First-principles data

| formula | case | theory | remark | result |
|---|---|---|---|---|
| amorphous InGaZnO₄ cooled from the melt at 3 K/ps | Zn atom (bonded to 4 O; 3.99 Å from the defect) at interstitial H (charge -1; as a hydroxyl; nearest metals Zn at 2.3 Å, Zn at 2.5 Å, In at 2.6 Å, In at 2.6 Å and Ga at 3.0 Å) | LAK on r²SCAN geometries | such values missed their lab check; a learned potential made the glass; it may ionize in a larger cell; metals trap two of the electrons, and in HSE06 such forms are almost never as stable as charge +1 | quadrupole coupling C_Q of ⁶⁷Zn -24.5 MHz |
| a-In-Zn-O (cation ratio In:Zn = 1:5) | Zn atom (bonded to 4 O; 3.72 Å from the defect) at an O vacancy holding one H (charge +1; as H on metal; the missing O was bonded to 4 Zn; nearest metals Zn at 1.9 Å, Zn at 2.0 Å, Zn at 2.0 Å, Zn at 2.8 Å and Zn at 3.1 Å) | LAK on r²SCAN geometries | such values missed their lab check; a learned potential made the glass | quadrupole coupling C_Q of ⁶⁷Zn 35.0 MHz |
| a-InGaZnO (In:Ga:Zn = 2:1:1) | Zn atom (bonded to 4 O; 3.17 Å from the defect) at an O vacancy holding one H (charge +1; as H on metal; the missing O was bonded to 1 In and 2 Ga; nearest metals Ga at 1.8 Å, In at 2.0 Å, Ga at 2.7 Å, Zn at 3.2 Å and In at 3.3 Å) | LAK on r²SCAN geometries | such values missed their lab check; a learned potential made the glass; the sign means little, as η is near 1 | quadrupole coupling C_Q of ⁶⁷Zn 26.0 MHz |
| a-InGaZnO (In:Ga:Zn = 1:3:6) | Zn atom (bonded to 4 O; 3.65 Å from the defect) at interstitial H (charge +1; as a hydroxyl; nearest metals Zn at 2.4 Å, Zn at 2.5 Å, Zn at 2.7 Å, Ga at 2.9 Å and In at 2.9 Å) | LAK on r²SCAN geometries | such values missed their lab check; a learned potential made the glass | quadrupole coupling C_Q of ⁶⁷Zn 20.3 MHz |
| a-In-Zn-O (cation ratio In:Zn = 1:3) | Zn atom (bonded to 4 O; to 5 O without the defect; 3.64 Å from the defect) at interstitial H (charge -1; as a hydroxyl; nearest metals Zn at 2.3 Å, Zn at 2.4 Å, In at 2.7 Å, Zn at 2.7 Å and Zn at 2.8 Å) | LAK on r²SCAN geometries | such values missed their lab check; a learned potential made the glass; it may ionize in a larger cell; metals trap two of the electrons, and in HSE06 such forms are almost never as stable as charge +1 | quadrupole coupling C_Q of ⁶⁷Zn -21.1 MHz |
| a-InGaZnO (In:Ga:Zn = 3:1:2) | Zn atom (bonded to 4 O at 1.90 to 2.02 Å), defect-free, melt-quenched sample 2 | HSE06 on r²SCAN geometries | such values missed their lab check; a learned potential made the glass; the sign means little, as η is near 1 | quadrupole coupling C_Q of ⁶⁷Zn -14.9 MHz |
| a-InGaZnO (In:Ga:Zn = 1:3:2) | Zn atom (bonded to 4 O; 3.77 Å from the defect) at an O vacancy holding one H (charge -1; as H on metal; the missing O was bonded to 2 In and 1 Ga; nearest metals Ga at 1.8 Å, In at 1.8 Å, In at 2.0 Å, Ga at 3.2 Å and Ga at 3.2 Å) | HSE06 on r²SCAN geometries | such values missed their lab check; a learned potential made the glass; it may ionize in a larger cell; metals trap two of the electrons, and in HSE06 such forms are almost never as stable as charge +1 | quadrupole coupling C_Q of ⁶⁷Zn 21.4 MHz |
| amorphous In-Ga-Zn oxide (In:Ga:Zn = 2:3:1) | Zn atom (bonded to 4 O; 3.77 Å from the defect) at an O vacancy (charge 0; the missing O was bonded to 1 In and 3 Ga; nearest metals In at 1.8 Å, Ga at 2.0 Å, Ga at 2.3 Å, Ga at 2.3 Å and Zn at 3.5 Å) | LAK on r²SCAN geometries | such values missed their lab check; a learned potential made the glass | quadrupole coupling C_Q of ⁶⁷Zn -27.9 MHz |
| a-InGaZnO (In:Ga:Zn = 1:1:4) | Zn atom (bonded to 4 O; 3.69 Å from the defect) at interstitial H (charge -1; as a hydroxyl; nearest metals Zn at 2.4 Å, Zn at 2.4 Å, Ga at 3.1 Å, In at 3.4 Å and Ga at 3.4 Å) | r2SCAN | such values missed their lab check; a learned potential made the glass; metals trap two of the electrons, and in HSE06 such forms are almost never as stable as charge +1 | quadrupole coupling C_Q of ⁶⁷Zn -17.2 MHz; field-gradient asymmetry η 0.26 |
| a-InGaZnO (In:Ga:Zn = 2:2:1) | Zn atom (bonded to 4 O at 1.91 to 2.08 Å) (the highest in coupling of 3 such), defect-free, melt-quenched sample 1 | LAK on r²SCAN geometries | such values missed their lab check; a learned potential made the glass | quadrupole coupling C_Q of ⁶⁷Zn 26.9 MHz |
| a-InGaZnO (In:Ga:Zn = 2:1:2) | Zn atom (bonded to 4 O at 1.85 to 2.05 Å), defect-free, melt-quenched sample 2 | LAK on r²SCAN geometries | such values missed their lab check; a learned potential made the glass | quadrupole coupling C_Q of ⁶⁷Zn -24.7 MHz |
| a-InGaZnO (In:Ga:Zn = 5:1:6) | Zn atom (bonded to 4 O at 1.92 to 2.10 Å), defect-free, melt-quenched sample 4 | r²SCAN with semicore states | such values missed their lab check; a learned potential made the glass | quadrupole coupling C_Q of ⁶⁷Zn 26.8 MHz |